With DFT (PBEsol), we obtain for the band of the rock of CH3 bonded to N (mixed with the antisymmetric deformation of CH3 bonded to N; the highest in wavenumber of 3 such; one mode per cell) at the reacting site after the step O-H* + Mo(NtBu)2(NMe2)2 → O-Mo(NtBu)2(NMe2)* + HNMe2 on hydroxylated (101) face of α-cristobalite SiO2 with 4.9 OH nm⁻² present as single silanols (cell area 1.6 nm²) (remark: not checked against measurements; the product may have lower forms; rough, from few k-points) an IR intensity per cell summed over both in-plane directions of 41 km/mol.
With DFT (PBEsol), we obtain for the band of the Ge-Si stretch of SiH bonded to two Cl and Ge (mixed with the skeletal bend at SiH bonded to two Cl and Ge; one mode per cell) at the reacting site after the step SiH2Cl2(g) → SiHCl2* + H* (at two bonded surface atoms (bare Ge and bare Ge)) on otherwise H-passivated (110) surface of Si (cell area 1.3 nm²) (remark: not checked against measurements; the product may have lower forms; rough, from few k-points) an IR intensity per cell summed over both in-plane directions of 1.5 km/mol.